Simulation summary

crystal	space group	system	functional	local magnetic moment on Fe in the most stable configuration [Bohr magnetons]	defect relaxation volume in the ground state [Å^3]	shortest Fe–B interatomic distance in the most stable configuration [Å]
zirconium diboride	P6/mmm	iron interstitial migration	DFT-r2SCAN	1.56	22.3	1.91